Simulation summary

SnO2 (P3121) by SevenNet-0 (machine-learned potential) -> ΔH_f -1.37 eV atom⁻¹; vs experimental value: SnO2 (rutile, P42/mnm): formation enthalpy -138.8 kcal/mol
Na2TaNbO6 (Pmm2) by DFT (LDA) (remark: doubtful: it includes the strain energy of another functional's geometry) -> ΔH_f -2.89 eV atom⁻¹
HfZr3Se8 (P-43m) by PET-OMAD-S (machine-learned potential) -> ΔH_f -1.10 eV atom⁻¹
CuRh3WTa (R3m, #160) by DFT (LDA) -> ΔH_f 0.01 eV atom⁻¹
WHfO5 (I4mm, #107) by DFT (LDA) (remark: doubtful: it includes the strain energy of another functional's geometry) -> ΔH_f -2.89 eV atom⁻¹
Th2Ag (I4/mcm) by PET-OMat-S (machine-learned potential) -> ΔH_f -0.08 eV atom⁻¹
pyrite-type RuS2 (Pa-3, #205) by PBE+SOC (remark: doubtful: it includes the strain energy of another functional's geometry) -> ΔH_f -0.54 eV atom⁻¹; vs experimental value: formation enthalpy -48.1 kcal/mol (298 K)
Ni2Y5Sb (I4/mcm, #140) by DFT-PBE -> ΔH_f -0.55 eV atom⁻¹